First-principles data

Q: What does LDA give for Ta2NbSi6 (C222)?
A: The near-Fermi-level density of states (DOS, window half-width ≈ 0.2 eV) is 0.349 states/eV per atom.

Task: estimate the AM05 result for SrTiO3 (Pm-3m, No. 221) (at the lattice parameters of SrSnO3) (remark: doubtful).
Answer: direction-averaged hole mass m_h (harmonic mean) 1.255 m_e

Q: What does PET-OMat-S (machine-learned potential) give for ZnTiH6 (Imma, No. 74) (remark: doubtful: it relaxed to a cell whose proportions differ from the given one's by over 8%)?
A: The E_f is 0.13 eV atom⁻¹.

Task: estimate the PBEsol result for Sr2Pb2ZrSnTi2O12 (I4mm, No. 107) (under biaxial strain of -1% in the (110) plane).
Answer: energy difference ΔE with respect to the unstrained lattice 2.517 meV atom⁻¹ and ⟨σ_∥⟩ (tension positive) -2.897 GPa